With optB86b-vdW, we obtain for AlSiTe in R-3m, No. 166 a net magnetic moment of 0.00 μB per atom.
With r2SCAN+U, we obtain for manganese trifluoride (MnF3) in C2/c, No. 15 a net magnetic moment of 1.00 μB per atom.
With r2SCAN meta-GGA, we obtain for La2MnGe4 in Amm2, No. 38 a net magnetic moment of 0.00 μB per atom.
Calculations on Zn2GeS4 in Pmn21, No. 31 with r2SCAN meta-GGA yield a net magnetic moment of 0.00 μB per atom.
Calculations on La2PtGe3 in P-3m1 with r2SCAN meta-GGA yield a net magnetic moment of 0.00 μB per atom.
With r2SCAN meta-GGA, we obtain for CaGa2O4 in C2 a net magnetic moment of 0.00 μB per atom.
Calculations on LiPtBi in F-43m, No. 216 with r2SCAN meta-GGA yield a net magnetic moment of 0.00 μB per atom.
With DFT (PBEsol), we obtain for Pr3Co3Ga in Cmcm, No. 63 (remark: 4f moments left out) a net magnetic moment of 0.00 μB per atom.
With r2SCAN meta-GGA, we obtain for Ba2CuS3 in Cmc21, No. 36 a net magnetic moment of 0.00 μB per atom.
With r2SCAN meta-GGA, we obtain for La5AgS8 in I-4, No. 82 a net magnetic moment of 0.00 μB per atom.
Calculations on Cd3AsI3 in Pm, No. 6 with r2SCAN+rVV10 yield a net magnetic moment of 0.00 μB per atom.
Calculations on LiVMoO6 in Cm with r2SCAN meta-GGA yield a net magnetic moment of 0.00 μB per atom.
With r2SCAN meta-GGA, we obtain for beta-zirconium monosilicide a net magnetic moment of 0.00 μB per atom.
With r2SCAN meta-GGA, we obtain for Y3Au4Zn2 in Amm2, No. 38 a net magnetic moment of 0.00 μB per atom.
Calculations on ScInS3 in I41/amd with r2SCANh yield a net magnetic moment of 0.00 μB per atom.
With r2SCAN meta-GGA, we obtain for Ra3RuO6 in C2/m (remark: the magnetic order is undecided) a net magnetic moment of 0.20 μB per atom.
With r2SCAN meta-GGA, we obtain for ScIr2O6 in P-31m a net magnetic moment of 0.00 μB per atom.
With r2SCAN+rVV10, we obtain for TmNiGe3 in Cmmm (remark: 4f moments left out) a net magnetic moment of 0.00 μB per atom.
Calculations on Cu2InAlSe4 in I-4 with r2SCAN meta-GGA yield a net magnetic moment of 0.00 μB per atom.
With r2SCAN+U, we obtain for Ag2ZnMnO4 in P2/c, No. 13 a net magnetic moment of 0.00 μB per atom.
With r2SCAN meta-GGA, we obtain for monoclinic FeNbO4 in P2/c a net magnetic moment of 0.00 μB per atom.
Calculations on Y6VO12 in R-3, No. 148 with r2SCAN meta-GGA yield a net magnetic moment of 0.05 μB per atom.
With r2SCAN meta-GGA, we obtain for TiRhAs in Pnma a net magnetic moment of 0.00 μB per atom.
Calculations on Zr2TaTe6 in C2/m, No. 12 with r2SCAN meta-GGA yield a net magnetic moment of 0.00 μB per atom.